Computed values

Within r²SCAN, Pr2NiIr [P21/m] is found to have a volume of 23.1 Å³/atom.
Within r²SCAN, interstitial C in Dy2FeN3 [#71] (remark: 4f moments left out) is found to have a volume that one added C atom takes up of 12.1 Å³ and a change of the cell's net moment with one C atom added of 0.21 μB.